DFT results

Formula  Symmetry  System  Theory  Remark  Average distance between the defect N atom and 2 neighboring C atoms [angstrom]
C  No. 227  arsenic at a substitutional site neighboring nitrogen at a substitutional site (As_C–N_C), Cs geometry, charge q = 0  HSE06 at r2SCAN's lattice  further local modes may be missing  1.375